According to MACE-MPA-0 (machine-learned potential), Ge₇Si₅ in Cm (under +3% shear between [001] and [010]) has an E(ε) − E(0) of 2.770 meV per atom and a shear stress τ of 1.331 GPa.
According to GFN1-xTB (tight binding), 4H-Ge in P6₃/mmc (under biaxial strain of +1.5% in the (101̄0) plane) has an E(ε) − E(0) of 4.204 meV per atom and an average in-plane normal stress (+ tensile, − compressive) of 1.818 GPa.
According to GGA-PBEsol, Cu₂ZnSiS₄ in Pmn2₁ (under biaxial strain of -1.2% in the (001) plane) has an E(ε) − E(0) of 2.900 meV per atom and an average in-plane normal stress (+ tensile, − compressive) of -2.091 GPa.
According to GFN1-xTB (tight binding), Ga₃NO₃ in P6₃/m (under biaxial strain of +1.2% in the (101̄0) plane) has an E(ε) − E(0) of 1.852 meV per atom and an average in-plane normal stress (+ tensile, − compressive) of 1.746 GPa.
At the PET-MAD-S 1.6 (machine-learned potential) level, ZrTi3Si4 in Pm (+0.5% biaxial strain in the (001) plane) shows an E(ε) − E(0) of 0.660 meV per atom and an average in-plane normal stress (+ tensile, − compressive) of 1.352 GPa.
According to GGA-PBEsol, indium gallium aluminum selenide (InGaAl₂Se₆) in R3 (-1% [112̄0] uniaxial strain) has an E(ε) − E(0) of 0.682 meV per atom and a tension-positive uniaxial stress of -0.930 GPa.
At the GGA-PBE level, indium gallium aluminum phosphide (InGaAlP₃) in P3m1 ((0001) in-plane biaxial strain of -3%, no out-of-plane cell relaxation) shows an E(ε) − E(0) of 23.87 meV per atom and an average in-plane normal stress (+ tensile, − compressive) of -5.990 GPa.
At the revPBE level, cubic BaTiO3 in Pm-3m (+1.6% biaxial strain in the (001) plane, other dimensions held) shows an E(ε) − E(0) of 7.375 meV per atom and an average in-plane normal stress (+ tensile, − compressive) of 5.289 GPa.
According to GGA-PBEsol, scandium indium nitride (Sc₄InN₅) in R3̄m (under biaxial strain of +0.8% in the (0001) plane) has an E(ε) − E(0) of 2.119 meV per atom and an average in-plane normal stress (+ tensile, − compressive) of 3.725 GPa.
At the PET-OMat-S (machine-learned potential) level, TaPt3 in Pmmn (-3% biaxial strain in the (001) plane, other dimensions held) shows an E(ε) − E(0) of 58.16 meV per atom and an average in-plane normal stress (+ tensile, − compressive) of -21.52 GPa.
At the GGA-PBEsol level, a sheet of InGaS2 (-0.5% biaxial strain in its plane) shows an E(ε) − E(0) of 0.618 meV per atom and a mean in-plane 2D stress (positive = tensile) of -0.478 N/m.
At the MACE-MPA-0 (machine-learned potential) level, cadmium zinc oxide (CdZn₃O₄) in Pm (-1% [010] uniaxial strain) shows an E(ε) − E(0) of 0.391 meV per atom and a tension-positive uniaxial stress of -0.940 GPa.
According to GGA-PBEsol, HfGeSi₄N₈ in Pm (under biaxial strain of -2.4% in the (001) plane) has an E(ε) − E(0) of 15.13 meV per atom and an average in-plane normal stress (+ tensile, − compressive) of -8.877 GPa.
According to GGA-PBE, In₅AlP₂As₄ in Pm (under biaxial strain of -1.6% in the (001) plane) has an E(ε) − E(0) of 5.188 meV per atom and an average in-plane normal stress (+ tensile, − compressive) of -1.966 GPa.
According to GGA-PBEsol, Sn₄Ge₃Si₅ in Cm (under biaxial strain of +1% in the (100) plane) has an E(ε) − E(0) of 1.591 meV per atom and an average in-plane normal stress (+ tensile, − compressive) of 1.000 GPa.
According to Stillinger-Weber (force field), cadmium zinc selenide (CdZn₄Se₅) in I4̄m2 (under biaxial strain of -1.2% in the (001) plane) has an E(ε) − E(0) of 2.124 meV per atom and an average in-plane normal stress (+ tensile, − compressive) of -1.185 GPa.
At the SevenNet-l3i5 (machine-learned potential) level, tungsten molybdenum oxide (WMoO₆) in Pmm2 (+0.75% [001] uniaxial strain) shows an E(ε) − E(0) of 0.342 meV per atom and a tension-positive uniaxial stress of 0.966 GPa.
According to SevenNet-0 (machine-learned potential), MnFe₂ intermetallic in Fmmm (under +3% shear between [001] and [100]) (remark: doubtful: it relaxed to a cell whose proportions differ from the given one's by over 8%) has an E(ε) − E(0) of 3.451 meV per atom and a shear stress τ of 3.325 GPa.
According to MACE-MPA-0+D3(BJ) (machine-learned potential), gallium aluminum oxide (GaAlO₃) in Cm (+1% [010] uniaxial strain) has an E(ε) − E(0) of 0.892 meV per atom and a tension-positive uniaxial stress of 2.821 GPa.
According to PET-OMAD-S (machine-learned potential), zirconium molybdenum ruthenium silicide (Zr₂MoRu₃Si₃) in Amm2 ((001) in-plane biaxial strain of +1.5%, no out-of-plane cell relaxation) has an E(ε) − E(0) of 9.189 meV per atom and an average in-plane normal stress (+ tensile, − compressive) of 6.430 GPa.
According to PET-OMAD-S (machine-learned potential), Pd2PtCo3O6 in C2/m (+1.5% biaxial strain in the (010) plane, other dimensions held) has an E(ε) − E(0) of 8.496 meV per atom and an average in-plane normal stress (+ tensile, − compressive) of 8.651 GPa.
At the GGA-PBEsol level, Fe₂PtNi intermetallic in Cmmm (under biaxial strain of -3% in the (010) plane) (remark: doubtful) shows an E(ε) − E(0) of 27.94 meV per atom.
According to PET-MAD-S 1.6 (machine-learned potential), cadmium zinc oxide (CdZnO₂) in Cm (under biaxial strain of -1% in the (001) plane) has an E(ε) − E(0) of 0.617 meV per atom and an average in-plane normal stress (+ tensile, − compressive) of -0.716 GPa.
At the r²SCAN level, calcium boride (CaB₆) in Pm3̄m (-2.25% [001] uniaxial strain) shows an E(ε) − E(0) of 7.475 meV per atom and a tension-positive uniaxial stress of -10.55 GPa.
At the GGA-PBE level, β-Sn3N4 in P63/m (+3% biaxial strain in the (0001) plane) shows an E(ε) − E(0) of 19.08 meV per atom and an average in-plane normal stress (+ tensile, − compressive) of 6.071 GPa.
According to SevenNet-l3i5 (machine-learned potential), silver tin fluoride (AgSnF₆) in P1̄ (under biaxial strain of -1.5% in the (001) plane) (remark: doubtful: it relaxed to a cell whose proportions differ from the given one's by over 8%) has an E(ε) − E(0) of 0.365 meV per atom and an average in-plane normal stress (+ tensile, − compressive) of -0.257 GPa.
According to GGA-PBEsol, potassium indium tantalum chloride (K₄InTaCl₁₂) in R3̄m (under biaxial strain of -3% in the (0001) plane) has an E(ε) − E(0) of 5.937 meV per atom and an average in-plane normal stress (+ tensile, − compressive) of -1.005 GPa.
According to GGA-PBEsol, magnesium zinc oxide (Mg₂ZnO₃) in P3̄m1 (under biaxial strain of +2% in the (0001) plane) has an E(ε) − E(0) of 5.959 meV per atom and an average in-plane normal stress (+ tensile, − compressive) of 4.271 GPa.
At the MACE-MPA-0 (machine-learned potential) level, cadmium mercury zinc telluride (Cd₂Hg₂ZnTe₅) in R3m (under biaxial strain of -0.75% in the (0001) plane) shows an E(ε) − E(0) of 0.867 meV per atom and an average in-plane normal stress (+ tensile, − compressive) of -0.526 GPa.
According to EAM (force field), Ag in C2/m ((001) in-plane biaxial strain of +2.4%, no out-of-plane cell relaxation) has an E(ε) − E(0) of 12.57 meV per atom and an average in-plane normal stress (+ tensile, − compressive) of 4.636 GPa.
According to r²SCAN, ZrSiO₄ in F4̄3m (under biaxial strain of -1.5% in the (110) plane) has an E(ε) − E(0) of 3.546 meV per atom and an average in-plane normal stress (+ tensile, − compressive) of -1.585 GPa.
At the PET-OMat-S (machine-learned potential) level, HfZrNi₆ intermetallic in P6̄m2 (under uniaxial strain of +3% in the [112̄0] direction, other dimensions fixed) shows an E(ε) − E(0) of 9.318 meV per atom and a tension-positive uniaxial stress of 7.253 GPa.